formula & symmetry & case & method & remark & result & measured \\
\hline
Ga$_{3}$P$_{3}$H$_{2}$ & #160 & atomically thin sheet, 2-layer stack & r²SCAN+rVV10 & - & theoretical smallest direct gap 0.762 eV & - \\
rock-salt magnesium sulphide & - & (110)-oriented surface, t$_{film}$ = 9.2 Å & PBEsol+D3(BJ) & - & electron affinity 3.3 eV & - \\
CoCuAl & I4mm & - & DFT-PBE & doubtful & density of states within about 0.2 eV of the Fermi level 0.478 states/eV per atom & - \\
LaYO2I2 & Imma & sheet, 1 layer & r²SCAN+D3(BJ) & - & cleavage energy 0.3 J/m2 & - \\
ZrSiC2 & P3m1 & neutral Zr-on-Si antisite (site 1 of 3), 36-atom cell, from the pure elements & r²SCAN+rVV10 & doubtful: it includes the strain energy of another functional's geometry & formation energy -1.2 eV & - \\
Co2AsSb & Cm & (010) surface, 16.4 Å film & DFT-r2SCAN & - & density of states within about 0.2 eV of the Fermi level 0.646 states/eV per atom & - \\
Sn$_{4}$S$_{5}$Se$_{3}$ & #6 & atomically thin sheet, 2-layer stack & PET-OMAD-S+D3(BJ) (machine-learned potential) & - & cleavage energy 0.5 J/m2 & - \\
CrSiS$_{3}$ & - & atomically thin sheet & SevenNet-l3i5 (machine-learned potential) & not the ground state & formation energy -0.7 eV/atom & - \\
wurtzite gallium(III) antimonide & #186 & - & DFT (LDA) & - & lattice constant a 4.262 Å; lattice constant c 7.022 Å; density 5.758 g/cm³; mean distance to the nearest neighbour 2.615 Å; shortest distance between two atoms 2.615 Å & GaSb (zincblende, F-43m): density = 5.613 g/cm³ \\
zinc-blende boron monophosphide & - & - & DFT-PBEsol & - & lattice constant a 4.521 Å; density 3.003 g/cm³; mean distance to the nearest neighbour 1.958 Å; mean distance from B to its 4 nearest neighbours 1.958 Å & a = 4.538 Å (sphalerite, 298 K, low-temperature form), density = 2.971 g/cm³ \\
chalcopyrite copper indium disulfide & #122 & (110)-oriented surface, t$_{film}$ = 5.9 Å & DFT-HSE06 & - & theoretical smallest direct gap 1.976 eV & bulk CuInS2 (chalcopyrite, I-42d): band gap = 1.5 eV \\
Co & - & (0001) film, about 14 Å thick & WC & - & work function 4.0 eV & - \\